Computed values

formula & symmetry & system & method & remark & magnetic moment per atom [Bohr magnetons per atom] \\
\hline
Mn4OsGe & Cmmm & - & r2SCAN+rVV10 & - & 2.30 \\
MgFe$_6$Ge$_4$ & - & thin film exposing the (0001) face, about 13 Å thick (on the ordered crystal's own axes), with Pb for the outermost Ge & MS-B86bl & - & 1.13 \\
L10 FeNi(110) surface & - & 7.0 Å film & DFT (PBEsol) & - & 1.67 \\
cubic Ni$_3$In(311) surface & Pm$\bar{3}$m & 4.4 Å film & HSE06 hybrid DFT & - & 0.66 \\
MnCo5 & P4/mmm & (110) surface, 3.4 Å film & HSE03 & - & 2.32 \\
W4Mn & I4/m & (100) surface, 3.4 Å film & HISS & - & 0.81 \\
hexagonal GdGa$_2$(11$\bar{2}$0) surface & P6/mmm & 4.2 Å film & PBEsol+SOC & - & 2.43 \\
trigonal RuIr$_2$Co$_2$ & P$\bar{3}$m1 & - & PBEsol+SOC & - & 0.65 \\
monoclinic Ni$_2$Ge$_3$O$_8$(110) surface & C2/m & 9.8 Å film & HSE03 & - & 0.31 \\
tetragonal Ba$_3$Ni$_2$O$_6$(101) surface & I4/mmm & 7.6 Å film & BEEF-vdW & - & 0.35 \\
RbVBr$_3$ & - & thin film exposing the (10$\bar{1}$0) face, about 13 Å thick & DFT (PBEsol) & - & 0.60 \\
orthorhombic UCoGe(010) surface & Pnma & 4.3 Å film & DFT (PBEsol) & - & 0.21 \\
tetragonal La$_3$NdTe$_4$Cl$_4$ & I4mm & - & HSE06 hybrid DFT & - & 0.25 \\
tetragonal ZrCoPt$_2$(100) surface & I4/mmm & 7.8 Å film & DFT-LDA & - & 0.30 \\
Co4Ni3 & Immm & (100) surface, 4.9 Å film & r2SCAN meta-GGA & - & 1.45 \\
triclinic Co$_2$FeNi$_6$ & P$\bar{1}$ & - & SOGGA11 & - & 1.04 \\
BaIrPdO6 & P312 & (11-20) surface, 5.2 Å film & HSE12s & - & 0.11 \\
rock-salt NpS(110) surface & - & 9.6 Å film & HISS & - & 2.10 \\
LaCoO3 & Pnma & (001) surface, 8.1 Å film & r2SCAN meta-GGA & - & 0.50 \\
trigonal PdNi & P3m1 & - & DFT (PBEsol) & - & 0.50 \\
MgMnSi & P4/nmm & (100) surface, 7.6 Å film & DFT (PBEsol) & - & 0.71 \\
rhombohedral Cr$_2$GaN(11$\bar{2}$0) surface & R3m & 5.7 Å film & DFT (PBEsol) & - & 0.65 \\
tetragonal FeCoPt(100) surface & I4mm & 4.0 Å film & DFT (PBEsol) & - & 1.77 \\
orthorhombic CoIn$_2$(010) surface & Fddd & 7.0 Å film & r2SCAN meta-GGA & - & 0.50 \\
hexagonal CrPd$_3$Cu$_3$(0001) surface & P6$_3$/m & 8.8 Å film & DFT (PBEsol) & not the ground state & 0.54 \\
CrZn$_4$ & - & thin film exposing the (110) face, about 13 Å thick ({210} on the underlying cubic axes), with Cu for the outermost Zn & DFT (PBEsol) & - & 0.70 \\
triclinic Mn$_2$FePtNi$_6$Pd$_2$ & P1 & - & HSE06 hybrid DFT & - & 1.43 \\
cubic NpP & Pm$\bar{3}$m & - & DFT (PBEsol) & - & 1.89 \\
Rb3CrH6 & Fm-3m & - & HLE17 & - & 0.30 \\
orthorhombic FeSc$_2$Ge$_2$ & Immm & - & r2SCAN+rVV10 & - & 0.33 \\
Zr3Fe & P4/mmm & - & TM & - & 0.18 \\
trigonal BaSr$_2$Fe$_3$O$_9$ & P$\bar{3}$m1 & - & DFT (PBEsol) & - & 0.69 \\